{"compound": "ordered In0.5Ga0.5AlS3", "space_group": "No. 146", "method": "PET-OMat-S (machine-learned potential)", "formation enthalpy [eV atom⁻¹]": -0.74}
{"compound": "ZrO2", "space_group": "P42/nmc", "system": "(100) surface, 8.9 Å film", "method": "optB88-vdW", "valence band maximum below the vacuum level [eV]": 5.59}